DFT results

Formula & Case & Theory & Remark & Initial-state O 1s binding-energy shift (relative to its element's mean in the defect-free film) [eV] & Initial-state O 1s binding-energy shift (relative to the same atom without the defect) [eV] \\
\hline
non-crystalline In–Ga–Zn oxide with [In]:[Ga]:[Zn] = 2:1:1 & O atom (bonded to 1 In, 1 Ga and 1 Zn; to 1 In, 1 Ga and 2 Zn without the defect; 3.05 Å from the defect) at an O vacancy (charge +2; the missing O was bonded to 1 In, 2 Ga and 1 Zn; nearest metals Ga at 2.1 Å, Ga at 2.2 Å, In at 2.7 Å, Ga at 3.0 Å and Zn at 3.1 Å) & r2SCAN & not checked against measurements; a learned potential made the glass; includes a lasting rearrangement of the glass; without the cell's charged background, about 0.2 eV higher per unit of positive charge; with the core hole its sign may differ & 0.21 & -0.09 \\
low-density a-InGaZnO4 (ρ = 5.53 g/cm³) & O atom (bonded to 2 Ga and 2 Zn; 3.97 Å from the defect) at an O vacancy holding two H (charge +2; as one H on metal and a hydroxyl; the missing O was bonded to 2 In, 1 Ga and 1 Zn; nearest metals Ga at 1.7 Å, Zn at 2.0 Å, In at 2.6 Å, In at 2.9 Å and Ga at 3.1 Å) & r2SCAN & not checked against measurements; a learned potential made the glass; without the cell's charged background, about 0.2 eV higher per unit of positive charge; with the core hole its sign may differ & 0.72 & 0.09 \\
amorphous In-Zn mixed oxide with a molar In-to-Zn ratio of 1:1 & O atom (bonded to 2 In and 1 Zn; 3.99 Å from the defect) at an O vacancy (charge +2; the missing O was bonded to 2 In and 1 Zn; nearest metals In at 2.0 Å, In at 2.1 Å, Zn at 2.8 Å, Zn at 3.3 Å and Zn at 3.5 Å) & r2SCAN & not checked against measurements; a learned potential made the glass; without the cell's charged background, about 0.2 eV higher per unit of positive charge; with the core hole its sign may differ & -0.08 & 0.26 \\
amorphous Ga-Zn mixed oxide with a molar Ga-to-Zn ratio of 2:1 & O atom (bonded to 3 Ga; 2.94 Å from the defect) at interstitial H (charge -1; as a hydroxyl; nearest metals Ga at 2.4 Å, Zn at 2.4 Å, Ga at 2.7 Å, Ga at 2.9 Å and Ga at 2.9 Å) & r2SCAN & not checked against measurements; a learned potential made the glass; metals trap two of the electrons, and in HSE06 such forms are almost never as stable as charge +1; includes a lasting rearrangement of the glass; without the cell's charged background, about 0.2 eV higher per unit of positive charge; with the core hole its sign may differ & 0.00 & -0.57 \\
amorphous In-Ga-Zn oxide (In:Ga:Zn = 3:1:2) & O atom (bonded to 1 In and 3 Zn; 3.25 Å from the defect) at interstitial H (charge -1; as a hydroxyl; nearest metals Ga at 2.3 Å, In at 2.7 Å, In at 2.7 Å, Zn at 3.1 Å and In at 3.2 Å) & r2SCAN & not checked against measurements; a learned potential made the glass; metals trap two of the electrons, and in HSE06 such forms are almost never as stable as charge +1; includes a lasting rearrangement of the glass; without the cell's charged background, about 0.2 eV higher per unit of positive charge; with the core hole its sign may differ & 0.03 & -0.33 \\
amorphous Ga-Zn mixed oxide with a molar Ga-to-Zn ratio of 1:5 & O atom (bonded to 1 Ga and 2 Zn; 2.78 Å from the defect) at an O vacancy holding two H (charge 0; as two H on metals; the missing O was bonded to 2 Ga and 1 Zn; nearest metals Ga at 1.7 Å, Zn at 1.9 Å, Ga at 2.9 Å, Zn at 3.4 Å and Zn at 3.6 Å) & r2SCAN & not checked against measurements; a learned potential made the glass; includes a lasting rearrangement of the glass; with the core hole its sign may differ & -0.58 & -0.38 \\
non-crystalline In–Ga–Zn oxide with [In]:[Ga]:[Zn] = 10:1:1 & O atom (of a hydroxyl; neighbours In at 2.29 Å (which has 6 O), In at 2.34 Å (6 O), In at 2.43 Å (6 O); H at 0.974 Å; 0.97 Å from the defect) at interstitial H (charge +1; as a hydroxyl; nearest metals In at 2.6 Å, In at 2.7 Å, In at 2.7 Å, Ga at 2.9 Å and In at 3.0 Å) & r2SCAN & not checked against measurements; a learned potential made the glass; without the cell's charged background, about 0.2 eV higher per unit of positive charge; with the core hole its sign may differ & 0.92 & 1.64 \\
non-crystalline In–Ga–Zn oxide with [In]:[Ga]:[Zn] = 4:2:3 & O atom (bonded to 3 In and 1 Zn; 3.75 Å from the defect) at interstitial H (charge -1; as H on metal; nearest metals In at 1.7 Å, In at 2.1 Å, Zn at 2.9 Å, Ga at 3.0 Å and In at 3.1 Å) & r2SCAN & not checked against measurements; a learned potential made the glass; usually not the lowest form at this charge; without the cell's charged background, about 0.2 eV higher per unit of positive charge; with the core hole its sign may differ & -0.37 & -0.19 \\
amorphous In-Ga mixed oxide with a molar In-to-Ga ratio of 2:1 & O atom (bonded to 2 In and 1 Ga; 1.87 Å from the defect) at interstitial H (charge +1; as a hydroxyl; nearest metals In at 2.5 Å, In at 2.6 Å, Ga at 2.6 Å, In at 2.6 Å and In at 2.7 Å) & r2SCAN & not checked against measurements; a learned potential made the glass; without the cell's charged background, about 0.2 eV higher per unit of positive charge; with the core hole its sign may differ & -0.17 & 0.26 \\
glassy In2O3 & O atom (bonded to 4 In; 3.73 Å from the defect) at interstitial H (charge -1; as a hydroxyl; nearest metals In at 2.6 Å, In at 2.7 Å, In at 2.7 Å, In at 3.2 Å and In at 3.2 Å) & r2SCAN & not checked against measurements; a learned potential made the glass; it may ionize in a larger cell; metals trap two of the electrons, and in HSE06 such forms are almost never as stable as charge +1; includes a lasting rearrangement of the glass; without the cell's charged background, about 0.2 eV higher per unit of positive charge; with the core hole its sign may differ & 0.04 & -0.08 \\
glassy Ga2O3 & O atom (bonded to 3 Ga; 3.36 Å from the defect) at an O vacancy holding one H (charge +1; as H on metal; the missing O was bonded to 3 Ga; nearest metals Ga at 1.7 Å, Ga at 2.0 Å, Ga at 2.0 Å, Ga at 2.9 Å and Ga at 3.1 Å) & r2SCAN & not checked against measurements; a learned potential made the glass; without the cell's charged background, about 0.2 eV higher per unit of positive charge; with the core hole its sign may differ & 0.57 & 0.16 \\
amorphous Ga-Zn mixed oxide with a molar Ga-to-Zn ratio of 5:1 & O atom (neighbours Ga at 1.86 Å (which has 4 O), Ga at 1.87 Å (4 O), Zn at 1.97 Å (4 O); 2.23 Å from the defect) at an O vacancy (charge +2; the missing O was bonded to 2 Ga and 1 Zn; nearest metals Ga at 2.0 Å, Zn at 2.4 Å, Ga at 2.9 Å, Ga at 3.0 Å and Ga at 3.1 Å) & r2SCAN & not checked against measurements; a learned potential made the glass; includes a lasting rearrangement of the glass; without the cell's charged background, about 0.2 eV higher per unit of positive charge; with the core hole its sign may differ & 0.55 & 0.61 \\
amorphous Ga-Zn mixed oxide with a molar Ga-to-Zn ratio of 1:2 & O atom (bonded to 2 Ga and 1 Zn; 3.54 Å from the defect) at interstitial H (charge -1; as a hydroxyl; nearest metals Zn at 2.3 Å, Zn at 2.4 Å, Ga at 2.6 Å, Ga at 2.6 Å and Ga at 2.9 Å) & r2SCAN & not checked against measurements; a learned potential made the glass; metals trap two of the electrons, and in HSE06 such forms are almost never as stable as charge +1; without the cell's charged background, about 0.2 eV higher per unit of positive charge; with the core hole its sign may differ & 0.46 & -0.01 \\
amorphous In-Ga-Zn oxide (In:Ga:Zn = 2:1:3) & O atom (bonded to 1 In, 1 Ga and 1 Zn; 3.79 Å from the defect) at interstitial H (charge +1; as a hydroxyl; nearest metals Zn at 2.4 Å, Zn at 2.4 Å, In at 2.7 Å, In at 2.8 Å and In at 2.8 Å) & r2SCAN & not checked against measurements; a learned potential made the glass; without the cell's charged background, about 0.2 eV higher per unit of positive charge; with the core hole its sign may differ & -0.65 & 0.03 \\
non-crystalline In–Ga–Zn oxide with [In]:[Ga]:[Zn] = 2:2:1 & O atom (bonded to 1 In, 1 Ga and 2 Zn; 3.90 Å from the defect) at interstitial H (charge -1; as H on metal; nearest metals Zn at 1.8 Å, In at 1.8 Å, Ga at 2.5 Å, Ga at 3.1 Å and In at 3.2 Å) & r2SCAN & not checked against measurements; a learned potential made the glass; usually not the lowest form at this charge; without the cell's charged background, about 0.2 eV higher per unit of positive charge; with the core hole its sign may differ & -0.12 & -0.21 \\
amorphous In-Ga-Zn oxide (In:Ga:Zn = 5:1:3) & O atom (bonded to 2 In and 1 Ga; 2.83 Å from the defect) at an O vacancy (charge +2; the missing O was bonded to 1 Ga and 2 Zn; nearest metals Zn at 2.4 Å, Zn at 2.5 Å, Ga at 2.7 Å, In at 2.9 Å and Ga at 3.4 Å) & r2SCAN & not checked against measurements; a learned potential made the glass; without the cell's charged background, about 0.2 eV higher per unit of positive charge; with the core hole its sign may differ & 0.53 & 0.12 \\